When an O atom (neighbours Ga at 1.90 Å (which has 4 O), In at 2.10 Å (4 O), In at 2.11 Å (4 O); 2.5 Å from the defect) at an O vacancy holding one H (charge +1; as H on metal; the missing O was bonded to 2 In and 1 Ga; nearest metals Ga at 1.9 Å, In at 2.1 Å, In at 2.5 Å, Ga at 3.3 Å and In at 3.7 Å) in a-InGaZnO<sub>4</sub> at a low density of 4.75 g/cm³ is calculated with HSE06 on r²SCAN geometries (remark: such values missed their lab check; a learned potential made the glass), the quadrupole coupling C_Q of ¹⁷O is 5.92 MHz and the field-gradient asymmetry η is 0.23.